Calculated properties

crystal  case  method  remark  result
freestanding (111)-oriented monoclinic Hf0.5Zr0.5O2 (P21/c) thin film with a thickness of 5 cation layers  alternate-plane Hf/Zr ordering, 1×2 lateral supercell, bare surfaces  r²SCAN+rVV10  not checked against measurements  average Bader charge on the cations of cation plane 1, counting inwards from the surface (mean of the two sides) 2.62 e; average Bader charge on the cations of cation plane 2, counting inwards from the surface (mean of the two sides) 2.67 e; average Bader charge on the cations of cation plane 3, counting inwards from the surface (mean of the two sides) 2.66 e
vacuum-separated ZrO2 (101) slab containing 8 cation planes and constructed from the non-centrosymmetric orthorhombic structure (space group Pca2_1)  polar axis: c, adsorbed HCl: 3 per face, cell area: 37 Å²  r²SCAN+rVV10  not checked against measurements; it may have no barrier to the lower form; only metastable  average Bader charge per cation in cation layer 1 from the P+ surface 2.60 e; average Bader charge per cation in cation layer 2 from the P+ surface 2.65 e; average Bader charge per cation in cation layer 3 from the P+ surface 2.67 e; average Bader charge per cation in cation layer 4 from the P+ surface 2.68 e; average Bader charge per cation in cation layer 5 from the P+ surface 2.69 e; average Bader charge per cation in cation layer 6 from the P+ surface 2.68 e